At the RPBE level, Mn substituting for Cd in zinc-blende CdTe (F-43m) (1 in 16) (remark: doubtful: it includes the strain energy of another functional's geometry) shows a substitution energy E_sub of 0.41 eV.

At the r2SCAN level, a neutral H interstitial in D022 TiAl3 (I4/mmm) (36-atom cell, Al-rich) shows an E_f of 0.16 eV.

At the PBE+D3(BJ) level, the Pb_In defect (next to 4 As) in AlIn₂As₂Sb (Imm2, no. 44) (1 in 10) shows a theoretical energy of the lowest unoccupied state relative to the highest occupied state of 0.000 eV.

At the r2SCAN level, the (110) surface of Li4NH (I41/a) (6.8 Å film) shows an electron affinity (EA) of 1.31 eV.

At the PBE+D3(BJ) level, a nanosheet of W₃S₅Te (Cm, no. 8) (2 layers) shows a cleavage energy E_cl of 0.60 J/m2.

According to PBE0@PBE, the (112̄0) surface of HfSiC₂ (R3m, no. 160) (9.9 Å film) has an ionisation energy of 4.51 eV.

At the PBE level, the Cl_N defect (next to 2 Hf and 4 Zr) in ordered Hf₀.₂Zr₀.₈N (I4/m, no. 87) (1 in 20) shows a density of states within about 0.4 eV of the Fermi energy of 0.353 states/eV per atom.

At the MACE-MPA-0 (machine-learned potential) level, magnesium titanate (C2/m, no. 12) shows a formation enthalpy of -3.06 eV/atom. When MgTiO3 (R-3) is measured, the formation enthalpy is -1576.2 kJ/mol.

According to PET-OMat-S (machine-learned potential), the (11-20) surface of Cd3ZnS2Se2 (R3m) (6.2 Å film) has a surface energy γ of 0.28 J/m2.

According to PBEsol, the (101̄1) surface of intermetallic NiFe (R3̄m, no. 166) (6.4 Å film) has a mean distance to the closest neighbouring atom of 2.407 Å, a film thickness measured between the outermost atomic centers of 5.616 Å and a shortest nearest-neighbor distance of 2.394 Å.

At the r2SCAN+D3(BJ) level, a sheet of BiSb3S3Te3 (Cm) (2 layers) shows a mean distance to the closest neighbouring atom of 2.796 Å, a separation of the outermost nuclei along the surface normal of 16.99 Å and a mean interlayer distance of 9.972 Å.

At the PBE level, a neutral Ni-on-V antisite in VNiSi (F-43m) (24-atom cell) (remark: doubtful) shows a density of states within about 0.4 eV of the Fermi energy of 0.874 states/eV per atom and a near-E_F spin polarization of 31.52 %.